Simulation summary

## KBiHf2O6 (Amm2), -1.5% biaxial strain in the (100) plane
DFT (PBEsol) results
conduction-band effective mass: 1.01 m_e

## YScInN3 (No. 12)
optB88-vdW results
conduction-band effective mass: 0.39 m_e

## CdZnHf4O10 (No. 38), in the CdZnGe4O10 lattice
DFT (PBEsol) results
conduction-band effective mass: 0.48 m_e

## PbSiP2 (No. 156)
r2SCAN+D3(BJ) results
conduction-band effective mass: 0.32 m_e